Computed values

We ran r2SCAN on cubic In12Mn (space group Im-3) and found that its volume is 24.9 Å³/atom.
We ran r2SCAN+rVV10 on orthorhombic NpBr3F (space group Ima2) and found that its electron density of states mass is 5.9 m_e, its effective density of conduction states at 300 K is 3.6e+20 per cm³, its distance to the next conduction band of its spin is 0.06 eV, its distance to the conduction bottom of the other spin is 0.83 eV, its hole mass is 3.5 m_e and its hole density of states mass is 4.0 m_e.